{"formula": "InN", "case": "+1.6% [0001] uniaxial strain", "xc": "PBEsol", "a-axis length [Å]": 3.517, "c-axis lattice parameter [Å]": 5.798, "D_calc [g cm⁻³]": 6.890, "average nearest-neighbour interatomic distance [Å]": 2.157, "shortest bond length from In to its first coordination sphere [Å]": 2.157, "longest In bond length in the first coordination shell [Å]": 2.172, "experiment": "unstrained InN (P63mc): density = 6.88 g/cm³; unstrained InN (wurtzite, P63mc): a = 3.54, c = 5.71 Å"}
{"formula": "β-LiAl", "sg": "Fd-3m", "case": "at 2.5 GPa", "xc": "PBEsol", "cell volume per atom [Å3/atom]": 15.2}
{"formula": "MgAl2SiO6", "sg": "P-3m1", "case": "-3% biaxial strain in the (0001) plane", "xc": "PBE+D3(BJ)", "cell volume per atom [Å3/atom]": 9.7}
{"formula": "LaY", "sg": "R3m", "case": "-0.5% biaxial strain in the (0001) plane", "xc": "PET-OMAD-S (machine-learned potential)", "cell volume per atom [Å3/atom]": 32.4}
{"formula": "rhombohedral Zn2SnGeO6", "sg": "R3", "case": "biaxially strained by -0.8% in the (10-10) plane", "xc": "SevenNet-0 (machine-learned potential)", "E_strain [meV per atom]": 1.233, "average in-plane normal stress (+ tensile, − compressive) [GPa]": -2.303}
{"formula": "cubic Fe4N", "sg": "P-43m", "xc": "r²SCAN", "N(E) within ~0.2 eV of E_F [states/eV per atom]": 0.765, "spin polarization P close to the Fermi level [%]": -60.99, "maximum local spin moment [Bohr magnetons]": 2.423, "experiment": "Fe4N (perovskite type, Pm-3m): ordered moment = 2 μB (for Fe, Fe(f) site)"}
{"formula": "Li4TiCO6", "sg": "C2", "xc": "PBE0", "computed VBM–CBM gap [eV]": 6.87}
{"formula": "hexagonal PbS", "sg": "P63mc", "xc": "AM05", "computed VBM–CBM gap [eV]": 1.36, "experiment": "PbS (phase not stated): band gap = 0.41 eV (bulk crystal)"}